DFT results

Compound	Case	Theory	Remark	E(TS) − E(adsorbed reactants) [eV]	Energy of the activated complex with the isolated reactants taken as zero [eV]	Reverse barrier height measured from the adsorbed product state [eV]	Largest energy rise from any state to any later state along the reaction coordinate, including product desorption [eV]
α-cristobalite SiO2(101) at a hydroxyl coverage of 4.9 nm⁻² (one OH per silanol Si)	reaction O-W(NtBu)2(NMe2)* + H → O-W(NtBu)2(NMeCH2)* + H2 (hydrogen abstraction by a radical; following O-H* + W(NtBu)2(NMe2)2 → O-W(NtBu)2(NMe2)* + HNMe2; the grafted W is bonded to one O of the surface), 1.63 nm² cell	RPBE//r2SCAN+rVV10	not checked against measurements	-0.01	0.06	0.73	0.07